Simulation summary

With PET-OMat-S (machine-learned potential), we obtain for Nb4CSb2P [P-3m1, no. 164] an enthalpy of formation of -0.4 eV atom⁻¹.

Calculations on K2PtCl4 (potassium tetrachloroplatinate) [P4/mmm, no. 123] with r²SCAN yield an enthalpy of formation of -1.6 eV atom⁻¹. When K2PtCl4 (P4/mmm) is measured, the formation enthalpy is -254.7 kcal/mol (298 K).

With GGA-PBEsol, we obtain for ScNiGe [P-62m, no. 189] an enthalpy of formation of -0.8 eV atom⁻¹.

With GGA-PBEsol, we obtain for BeCdGe2As4 [I-42m, no. 121] an enthalpy of formation of -0.1 eV atom⁻¹.

With DFT-LDA, we obtain for Li2AgAsS4 [I-42m, no. 121] an enthalpy of formation of -0.6 eV atom⁻¹.

Calculations on NaMgAgF6 [P312, no. 149] with r²SCAN yield an enthalpy of formation of -2.4 eV atom⁻¹.

Calculations on Zr4Te3Se [I4mm, no. 107] with SOGGA11 (remark: doubtful: it relaxed to a cell whose proportions differ from the given one's by over 8%) yield an enthalpy of formation of -1.2 eV atom⁻¹.

With GGA-PBEsol, we obtain for CdNiSnSe4 [I-4, no. 82] (remark: not the ground state) an enthalpy of formation of -0.3 eV atom⁻¹.

With GGA-PBEsol, we obtain for Hf3Ag2AuZn6 [Immm, no. 71] an enthalpy of formation of -0.1 eV atom⁻¹.

With optB88-vdW, we obtain for SrZn3Al [I4mm, no. 107] an enthalpy of formation of -0.3 eV atom⁻¹.

Calculations on NbNiSn [F-43m, no. 216] with RPA@r2SCAN yield an enthalpy of formation of -0.2 eV atom⁻¹.

Calculations on NbPdS2 [R-3m, no. 166] with HSE yield an enthalpy of formation of -0.9 eV atom⁻¹.

With r²SCAN, we obtain for CaZr2Co2 [I4/mmm, no. 139] an enthalpy of formation of 0.0 eV atom⁻¹.

With PBEsol+D3(BJ)+SOC, we obtain for AlGaP2Te6Se2 [P1, no. 1] (remark: doubtful: it includes the strain energy of another functional's geometry) an enthalpy of formation of 0.0 eV atom⁻¹.

Calculations on PdNiIn3 [P3m1] with PET-OMat-S (machine-learned potential) yield an enthalpy of formation of -0.3 eV atom⁻¹.

With SevenNet-l3i5 (machine-learned potential), we obtain for Ta3Nb2Zn [P4/mmm, no. 123] an enthalpy of formation of 0.0 eV atom⁻¹.

With GGA-PBEsol, we obtain for PtNiAl2 [Fm-3m, no. 225] an enthalpy of formation of -0.8 eV atom⁻¹.

Calculations on CdSn2O5 [Cmcm, no. 63] with r²SCAN yield an enthalpy of formation of -1.6 eV atom⁻¹.

With OFR2, we obtain for Zr5Zn [P-62m, no. 189] an enthalpy of formation of 0.0 eV atom⁻¹.

Calculations on IrSi2 [Pnnm, no. 58] with GGA-PBEsol yield an enthalpy of formation of -0.5 eV atom⁻¹.

With RPA@r2SCAN, we obtain for MgZrAuZn [F-43m, no. 216] an enthalpy of formation of -0.4 eV atom⁻¹.

With GGA-PBEsol, we obtain for Fe6ZnGe [P4/mmm, no. 123] an enthalpy of formation of -0.1 eV atom⁻¹.

Calculations on AuCu4Sb [F-43m, no. 216] with TM yield an enthalpy of formation of 0.0 eV atom⁻¹.

Calculations on CdMg4S4Se [R3m, no. 160] with r²SCAN yield an enthalpy of formation of -1.5 eV atom⁻¹.

Calculations on Cs2ThAu2Se4 [C2/m, no. 12] with HSE (remark: doubtful: it includes the strain energy of another functional's geometry) yield an enthalpy of formation of -1.2 eV atom⁻¹.

With r²SCAN, we obtain for Ti4Co2AlGa5 [I4mm, no. 107] an enthalpy of formation of -0.4 eV atom⁻¹.

With vdW-DF3-opt1, we obtain for HfAu [Pmma, no. 51] (remark: doubtful: it includes the strain energy of another functional's geometry) an enthalpy of formation of -0.5 eV atom⁻¹.

Calculations on ZrSi4C5 [P3m1] with PBEsol+SOC (remark: doubtful: it includes the strain energy of another functional's geometry) yield an enthalpy of formation of -0.1 eV atom⁻¹.

With DFT-LDA, we obtain for β-TiIr [Pm-3m, no. 221] (remark: doubtful: it includes the strain energy of another functional's geometry) an enthalpy of formation of -0.8 eV atom⁻¹.

Calculations on MgYCuP2 [P3m1] with PET-MAD-S 1.6 (machine-learned potential) yield an enthalpy of formation of -1.1 eV atom⁻¹.

With GGA-PBEsol, we obtain for La4Pt [P2/m, no. 10] an enthalpy of formation of -0.3 eV atom⁻¹.

With r²SCAN, we obtain for CdHgZn2Se4 [P3m1, no. 156] an enthalpy of formation of -0.6 eV atom⁻¹.